Calculated properties

Task: estimate the DFT-PBEsol result for In2Al4N3As3 [P3m1] (+1.5% shear strain between [0001] and [1-100]).
Answer: density of states within about 0.4 eV of the Fermi level 0.120 states/eV per atom, energy relative to the unstrained cell 0.287 meV/atom and shear stress 0.398 GPa

Task: estimate the DFT-PBEsol result for hexagonal FeNaH3 [P63/mmc] (parallel spin alignment).
Answer: density of states within about 0.4 eV of the Fermi level 0.417 states/eV per atom, spin polarisation near the Fermi level -55.54 % and largest spin moment on one atom 1.782 μB

Task: estimate the SCAN+rVV10 result for orthorhombic Al12Rh3Ir [Imm2].
Answer: density of states within about 0.4 eV of the Fermi level 0.218 states/eV per atom

Task: estimate the DFT (LDA) result for orthorhombic Sn3Cu7Co2 [Imm2].
Answer: density of states within about 0.4 eV of the Fermi level 0.600 states/eV per atom and largest spin moment on one atom 0.000 μB

Task: estimate the DFT-PBEsol result for CoPt2Ni9 [P4/mmm] (+1.6% uniaxial strain along [100], other dimensions held).
Answer: density of states within about 0.4 eV of the Fermi level 1.464 states/eV per atom, spin polarisation near the Fermi level -57.83 %, largest spin moment on one atom 1.806 μB, energy relative to the unstrained cell 2.629 meV/atom and uniaxial stress, positive in tension 4.893 GPa

Task: estimate the DFT-HSE06 result for monoclinic Al8PtCuGd2Ge4 [C2/m].
Answer: density of states within about 0.4 eV of the Fermi level 0.158 states/eV per atom, spin polarisation near the Fermi level 11.66 % and largest spin moment on one atom 7.124 μB

Q: What does DFT-HSE06 give for rhombohedral ordered Sr0.25Ca0.75HfSb2 [R-3m] (4 GPa)?
A: The density of states within about 0.4 eV of the Fermi level is 0.163 states/eV per atom.

Task: estimate the DFT (LDA) result for trigonal RuFeHfSr3O9 [P3m1].
Answer: density of states within about 0.4 eV of the Fermi level 0.364 states/eV per atom, spin polarisation near the Fermi level -9.87 % and largest spin moment on one atom 1.481 μB